Calculated properties

Mg-Ag-Zn compound MgAg5Zn (No. 123), neutral Zn-on-Ag antisite defect (11-fold site), 28-atom supercell
functional: PBEsol
electronic DOS in a window of about ±0.4 eV centered on the Fermi energy: 0.307 states/eV per atom

Hg2SeTe (No. 31), (1 0 0) surface, film 9.0 angstroms in thickness
functional: LDA
remark: doubtful: it includes the strain energy of another functional's geometry
surface formation energy: 0.3 J m-2